When a silver dopant on a copper site (Ag<sub>Cu</sub>) in LaCuGa<sub>3</sub> [I4mm, tetragonal] (1 in 5) is calculated with r2SCAN+rVV10, the average DOS within approximately ±0.4 eV of the Fermi level is 0.292 states/eV per atom. We ran GGA-PBE on the (101) facet of KInTe<sub>2</sub> [I4/mcm, tetragonal] (11.4 Å film) and found that its electron affinity χ is 3.51 eV.